DFT results

Q: What does PBEsol on r²SCAN+rVV10 geometries give for the 6-cation-layer rutile (P42/mnm) TiO2(110) slab in vacuum (2×1 cell, bare, 1 Al on Ti sites and 1 F on O sites per 38 Å² cell, dopants in the second cation layer) (remark: the same calculation in r2SCAN+rVV10 missed its lab check)?
A: The segregation energy relative to the film center (negative = favorable) is -0.224 eV per Al.

Task: estimate the one-shot HSE06 on r²SCAN+rVV10 orbitals and geometries result for a free-standing (001) film of 6 cation layers cut from antipolar orthorhombic (Pbca) ZrO2 (indexed on a 10.1 × 5.3 × 5.1 Å cell, bare, doped with 2 Al for Zr and 1 O vacancy per 53 Å² cell, dopants in the outermost cation layer) (remark: the same calculation in r2SCAN+rVV10 missed its lab check; the doped film is only metastable with the dopants in the middle; includes a rearrangement of a face with the dopants in the middle).
Answer: segregation energy relative to the film center (negative = favorable) -0.940 eV per Al